Computed values

## SnGeSeTe (Pm), neutral Se-on-Ge antisite (next to 1 Se and 2 Te), 32-atom cell, from the pure elements
LDA results
remark: doubtful: it includes the strain energy of another functional's geometry
defect formation energy: 0.9 eV

## Ga3Al2As5 (Imm2), (100) surface, 8.1 Å film
PBEsol+D3(BJ) results
remark: doubtful: it includes the strain energy of another functional's geometry
surface energy: 1.0 J/m2

## diamond cubic silicon(0 0 1) surface (#227), 8.2 Å film, hydrogen-capped
HSE06 results
ionization energy: 5.6 eV

## InGaAsSb (#160), neutral Ga_Sb defect, 28-atom cell, from the pure elements
SevenNet-l3i5+D3(BJ) (machine-learned potential) results
defect formation energy: 0.7 eV

## SnSi2Ge3(11-20) surface (#156), 8.1 Å film, hydrogen-capped
r²SCAN results
ionization energy: 4.7 eV

## AuGa(1 0 0) surface (#62), 12.4 Å film
LDA results
remark: doubtful: it includes the strain energy of another functional's geometry
surface energy: 1.2 J/m2

## B2NP(11-20) surface (#156), 8.7 Å film
r²SCAN results
electron affinity: 3.7 eV

## Sr4Se3S (#221), neutral S_i defect, 32-atom cell, from the pure elements
GGA-PBE results
defect formation energy: 0.9 eV